DFT results

Crystal, Symmetry, System, Theory, Remark, Result
SiC, P63mc, "interstitial Ni at the threading edge (a-type) dislocation, 4H polytype, Burgers vector 1/3⟨11-20⟩, line along [0001], glide plane (1-100), lowest core structure found, one defect per 10.1 Å of line", r²SCAN, not checked against measurements, "transition level above the bulk valence band (0/-1, at the core) 1.29 eV; transition level above the bulk valence band (+1/0, in the bulk) 0.23 eV"
cubic Si, Fd-3m, "30° Shockley partial dislocation with an Ge interstitial, Burgers vector 1/6⟨112⟩, line along ⟨110⟩, glide plane (111), core structure: glide set, with its core atoms paired along the line, one defect per 15.4 Å of line", r²SCAN, not checked against measurements, "transition level above the bulk valence band (+1/0, at the core) 0.30 eV; transition level above the bulk valence band (+2/0, in the bulk) 0.42 eV"